Calculations on Ge, doped with 10^19.4 cm⁻³ Ga, grown at 900 °C with VASP (PBEsol with hybrid band edges) yield a log10 of the holes per cm³ of 19.40 and an acceptor level of 0.00817 eV.

Calculations on CdTe:Ag ([Ag] = 10^17.4 cm⁻³, growth temperature 300 °C, anion share 0.8) with our DFT code (r2SCAN) yield a log10 of the holes per cm³ of 17.27, a log10 of the solubility per cm³ of 18.86 and a supersaturation of -0.297 eV.

With our DFT code (r2SCAN), we obtain for WSe2, doped with 10^20.3 cm⁻³ Nb, grown at 1100 °C with anion share 0.9 a log10 of the holes per cm³ of 20.30, an acceptor level of 0.0823 eV and a supersaturation of -0.306 eV.

With VASP (PBEsol with hybrid band edges), we obtain for SnS–50% SnSe solid solution with 10^17.5 cm⁻³ K doping, grown at 400 °C (anion share 0.9) a log10 of the holes per cm³ of 18.55, an acceptor level of 0.00237 eV and a supersaturation of -0.314 eV.

With VASP (PBEsol), we obtain for 3C-SiC, doped with 10^19.2 cm⁻³ Al, grown at 2200 °C with anion share 1 a log10 of the holes per cm³ of 19.08, a log10 of the solubility per cm³ of 20.74 and a supersaturation of -0.960 eV.

Calculations on SnSe:Na ([Na] = 10^18.85 cm⁻³, growth temperature 300 °C, anion share 1) with HSE (33% exact exchange) defect energies in mass action yield a log10 of the holes per cm³ of 18.85, a log10 of the compensating charge per cm³ of 13.42 and a supersaturation of 0.0206 eV.

With our DFT code (r2SCAN), we obtain for silicon containing 10^16.1 B atoms/cm³ and 10^20 Sn atoms/cm³ as grown in a 10^0 bar hydrogen ambient at 610 °C a log10 of the holes per cm³ of 16.10, an acceptor level of 0.0274 eV and a supersaturation of 0.228 eV.

Calculations on GaSe:Zn ([Zn] = 10^17.6 cm⁻³, growth temperature 800 °C, anion share 0.75) with our DFT code (r2SCAN) yield a log10 of the holes per cm³ of 17.01 and a supersaturation of -0.342 eV.

Calculations on GaSb, doped with 10^19.65 cm⁻³ Ge, grown at 520 °C with anion share 0 with our DFT code (r2SCAN) yield a log10 of the holes per cm³ of 19.76, an acceptor level of 0.0103 eV, a log10 of the compensating charge per cm³ of 12.81 and a supersaturation of -0.497 eV.

With VASP (PBEsol), we obtain for BAs with 40% BP, doped with 10^19 cm⁻³ Be, grown at 900 °C with anion share 0.5 a log10 of the holes per cm³ of 19.00, an acceptor level of 0.0556 eV, a log10 of the solubility per cm³ of 19.58 and a supersaturation of -0.248 eV.

With VASP (PBEsol with hybrid band edges), we obtain for InAs:Mg ([Mg] = 10^20.65 cm⁻³, growth temperature 900 °C, anion share 0.7) a log10 of the holes per cm³ of 11.49, a log10 of the compensating charge per cm³ of 20.27, a log10 of the solubility per cm³ of 20.38 and a supersaturation of 0.0437 eV.

With VASP (PBEsol with hybrid band edges), we obtain for MoSe2 with 40% WSe2, doped with 10^18 cm⁻³ Nb, grown at 1100 °C with anion share 0.65 a log10 of the holes per cm³ of 17.35, an acceptor level of 0.144 eV, a log10 of the solubility per cm³ of 20.80 and a supersaturation of -1.37 eV.

With VASP (PBEsol with hybrid band edges), we obtain for ZnTe–20% CdTe solid solution with 10^17 cm⁻³ Li doping, grown at 750 °C (anion share 1) a log10 of the holes per cm³ of 17.17, an acceptor level of 0.0457 eV and a supersaturation of -0.761 eV.

Calculations on WS2, doped with 10^19 cm⁻³ Ta, grown at 900 °C with anion share 0.5 with VASP (PBEsol with hybrid band edges) yield a log10 of the holes per cm³ of 17.64, a log10 of the solubility per cm³ of 20.51 and a supersaturation of -0.799 eV.

Calculations on BAs:Be ([Be] = 10^18.95 cm⁻³, growth temperature 900 °C, anion share 0.25) with our DFT code (r2SCAN) yield a log10 of the holes per cm³ of 18.95, an acceptor level of 0.0464 eV and a supersaturation of -0.269 eV.

Calculations on GaAs:Be ([Be] = 10^18.85 cm⁻³, growth temperature 1000 °C, anion share 0.15) with VASP (PBEsol with hybrid band edges) yield a log10 of the holes per cm³ of 18.85, a log10 of the compensating charge per cm³ of 14.98, a log10 of the solubility per cm³ of 19.89 and a supersaturation of -0.530 eV.

With VASP (PBEsol), we obtain for ZnSe:Na ([Na] = 10^17.7 cm⁻³, growth temperature 1000 °C, anion share 1) a log10 of the holes per cm³ of 18.29, a log10 of the compensating charge per cm³ of 15.91 and a supersaturation of -0.496 eV.

With VASP (PBEsol), we obtain for ZnTe:Li,S ([Li] = 10^19.1 cm⁻³, [S] = 10^20.7 cm⁻³) grown at 1000 °C with anion share 1 a log10 of the holes per cm³ of 19.58, an acceptor level of 0.0447 eV, a log10 of the compensating charge per cm³ of 16.16 and a supersaturation of -0.0178 eV.

With HSE06 defect energies in mass action, we obtain for InSe:Zn ([Zn] = 10^15.3 cm⁻³, growth temperature 370 °C, anion share 1) a log10 of the holes per cm³ of 15.13, a log10 of the compensating charge per cm³ of 12.28 and a supersaturation of 0.120 eV.

With VASP (PBEsol with hybrid band edges), we obtain for CuI, doped with 10^17.9 cm⁻³ Li, grown at 280 °C with anion share 1 a log10 of the holes per cm³ of 19.28, an acceptor level of 0.150 eV and a log10 of the compensating charge per cm³ of 17.17.

Calculations on Si:B (N_B = 10^20.2 cm⁻³, T$_{growth}$ = 1200 °C) with VASP (PBEsol with hybrid band edges) yield a log10 of the holes per cm³ of 20.20, a log10 of the solubility per cm³ of 19.95 and a supersaturation of 0.148 eV.

Calculations on Si, doped with 10^19.4 cm⁻³ B, grown at 1200 °C with VASP (PBEsol with hybrid band edges) yield a log10 of the holes per cm³ of 19.40, a log10 of the solubility per cm³ of 19.95 and a supersaturation of -0.278 eV.

With our DFT code (r2SCAN), we obtain for GaAs, doped with 10^17 cm⁻³ Zn, grown at 550 °C with anion share 0.3 a log10 of the holes per cm³ of 16.98, an acceptor level of 0.0222 eV and a supersaturation of -0.956 eV.

Calculations on CdTe–50% ZnTe solid solution with 10^17 cm⁻³ Li doping, grown at 1000 °C (anion share 0.65) with VASP (PBEsol) yield a log10 of the holes per cm³ of 18.76, an acceptor level of 0.0472 eV, a log10 of the solubility per cm³ of 21.26 and a supersaturation of -1.14 eV.

Calculations on SnS:K ([K] = 10^18.8 cm⁻³, growth temperature 300 °C, anion share 0.7) with VASP (PBEsol with hybrid band edges) yield a log10 of the holes per cm³ of 18.80, an acceptor level of 0.00140 eV, a log10 of the compensating charge per cm³ of 12.54, a log10 of the solubility per cm³ of 19.15 and a supersaturation of -0.0832 eV.

With our DFT code (r2SCAN), we obtain for Si, doped with 10^19.6 cm⁻³ Ga, grown at 1200 °C a log10 of the holes per cm³ of 19.60, a log10 of the solubility per cm³ of 20.51 and a supersaturation of -0.433 eV.

Calculations on BP:Be ([Be] = 10^19.7 cm⁻³, growth temperature 725 °C, anion share 0.6) with our DFT code (r2SCAN) yield a log10 of the holes per cm³ of 19.70, an acceptor level of 0.0727 eV, a log10 of the compensating charge per cm³ of 13.82 and a supersaturation of 0.767 eV.

Calculations on 4H-SiC, doped with 10^18.45 cm⁻³ Ga, grown at 1400 °C with anion share 1 with VASP (PBEsol with hybrid band edges) yield a log10 of the holes per cm³ of 15.29, a log10 of the compensating charge per cm³ of 14.94 and a supersaturation of 0.399 eV.

With our DFT code (r2SCAN), we obtain for AlAs–GaAs alloy (40% GaAs) doped with Be to 10^15.4 cm⁻³, grown at 600 °C, anion share 0.5 and a hydrogen partial pressure of 10^−1 bar, with a post-growth anneal at 450 °C a log10 of the holes per cm³ of 15.40 and a supersaturation of -1.15 eV.

Calculations on ZnTe with 1% ZnSe, doped with 10^19.85 cm⁻³ P and 10^19.3 cm⁻³ Cl, grown at 1000 °C with anion share 0.22 with VASP (PBEsol) yield a log10 of the holes per cm³ of 19.71, an acceptor level of 0.0453 eV, a log10 of the solubility per cm³ of 20.36 and a supersaturation of 0.171 eV.

With VASP (PBEsol with hybrid band edges), we obtain for GaP:Mg ([Mg] = 10^17.2 cm⁻³, growth temperature 900 °C, anion share 0.6) a log10 of the holes per cm³ of 17.17, an acceptor level of 0.0392 eV, a log10 of the compensating charge per cm³ of 14.41 and a supersaturation of -0.389 eV.

Calculations on CuGaS$_{2}$:Mg ([Mg] = 10^16 cm⁻³, growth temperature 950 °C, anion share 1, Cu share 1) with VASP (PBEsol with hybrid band edges) yield a log10 of the holes per cm³ of 18.33, a log10 of the solubility per cm³ of 20.35 and a supersaturation of -1.11 eV.